Simulation summary

compound & space group & system & method & remark & surface energy [J/m²] \\
\hline
SrTiSn3 & P63/mmc & (11-20) surface, 10.4 Å film & DFT-HSE06 & doubtful: it includes the strain energy of another functional's geometry & 1.02 \\
PtCu$_{2}$(10$\bar{1}$0) slab & P$\bar{3}$m1 & 11.6 Å thin film & SevenNet-l3i5 (machine-learned potential) & - & 1.61 \\
CaSn$_{2}$S$_{3}$(110) slab & I4/mmm & 11.4 Å thin film & rev-vdW-DF2 & doubtful: it includes the strain energy of another functional's geometry & 0.34 \\
TaMoSi(10$\bar{1}$0) slab & P$\bar{6}$2m & 17.9 Å thin film & PET-OMat-S (machine-learned potential) & - & 2.59 \\
Ti$_{2}$Ni$_{2}$Zn$_{3}$(0001) slab & R$\bar{3}$m & 12.4 Å thin film & vdW-DF2 & doubtful: it includes the strain energy of another functional's geometry & 0.63 \\
BaCu$_{2}$Si(11$\bar{2}$0) slab & P6$_{3}$/mmc & 10.3 Å thin film & DFT-HSE06 & doubtful: it includes the strain energy of another functional's geometry & 0.78 \\
Ca5Se4Te & I4/m & (001) surface, 6.0 Å film & PBEsol+D3 & doubtful: it includes the strain energy of another functional's geometry & 0.60 \\
TaAu$_{2}$Cu(110) slab & P4mm & 4.1 Å thin film & MS-PBEl & doubtful: it includes the strain energy of another functional's geometry & 1.61 \\
SrCa$_{2}$Cu$_{9}$(100) slab & C2/m & 12.6 Å thin film & optB88-vdW & doubtful: it includes the strain energy of another functional's geometry & 1.23 \\
PdAu$_{2}$Al$_{6}$(100) slab & Immm & 8.5 Å thin film & r²SCAN+SOC & - & 1.40 \\
Ti$_{4}$Mo$_{3}$(010) slab & Cm & 7.9 Å thin film & r²SCAN+SOC & doubtful: it includes the strain energy of another functional's geometry & 2.47 \\
Ca$_{3}$Cu$_{2}$O$_{5}$(010) slab & Immm & 7.6 Å thin film & SevenNet-0 (machine-learned potential) & - & 1.02 \\
Hf$_{3}$Ge$_{2}$(101) slab & P4/mbm & 8.1 Å thin film & DFT-r2SCAN & - & 2.24 \\
Ti$_{3}$MoIr$_{2}$(100) slab & Cmmm & 10.9 Å thin film & DFT (LDA) & doubtful: it includes the strain energy of another functional's geometry & 3.08 \\
MnCuGa(11$\bar{2}$0) slab & P$\bar{6}$m2 & 10.2 Å thin film & DFT-PBEsol & - & 1.75 \\
NbW$_{4}$(100) slab & C2/m & 19.4 Å thin film & DFT-PBEsol & - & 3.82 \\
BaSI(010) slab & C2/m & 9.5 Å thin film & PET-OMat-S (machine-learned potential) & - & 0.22 \\
AgCuAl$_{3}$(110) slab & I4mm & 7.9 Å thin film & DFT-r2SCAN & - & 1.19 \\
SrSbO$_{2}$Cl(010) slab & P2$_{1}$/m & 8.3 Å thin film & SevenNet-0 (machine-learned potential) & - & 0.35 \\
RhCo$_{2}$NiAl$_{4}$(10$\bar{1}$0) slab & R$\bar{3}$m & 4.7 Å thin film & DFT-HSE06 & doubtful: it includes the strain energy of another functional's geometry & 2.27 \\
BaGeAs$_{2}$(110) slab & I$\bar{4}$2d & 10.5 Å thin film & DFT-r2SCAN & - & 0.43 \\
Au$_{8}$InSn$_{2}$(100) slab & C2/m & 7.4 Å thin film & DFT-PBEsol & - & 0.61 \\
NiAs-type NbS(11$\bar{2}$0) slab & - & 9.8 Å thin film & SG4 & doubtful: it includes the strain energy of another functional's geometry & 1.39 \\
HfCoGe$_{2}$(101) slab & P4/nmm & 10.4 Å thin film & DFT-HSE06 & doubtful: it includes the strain energy of another functional's geometry & 1.78 \\
YScN$_{2}$(010) slab & C2/m & 14.9 Å thin film & DFT-r2SCAN & - & 2.45 \\
CrFe$_{2}$Al(110) slab & P4/mmm & 7.8 Å thin film & SevenNet-l3i5 (machine-learned potential) & - & 1.96 \\
BaHfSe$_{3}$(001) slab & Cmcm & 10.4 Å thin film & DFT-PBEsol & - & 0.38 \\
alpha-PbO2-type SnO2 & Pbcn & (110) surface, 11.0 Å film & rigid-ion Morse (force field) & - & 2.00 \\
PdAuSnSb(11$\bar{2}$0) slab & P3m1 & 6.3 Å thin film & SevenNet-l3i5 (machine-learned potential) & - & 0.51 \\
Pd$_{4}$AuSn(110) slab & C2/m & 14.2 Å thin film & PET-MAD-S 1.6 (machine-learned potential) & - & 1.53 \\
PtBiS(001) slab & P2$_{1}$3 & 12.6 Å thin film & DFT-PBEsol & - & 0.49 \\
Y$_{2}$Sc$_{3}$GaN$_{6}$(100) slab & C2/m & 13.7 Å thin film & vdW-DF-cx & doubtful: it includes the strain energy of another functional's geometry & 1.21 \\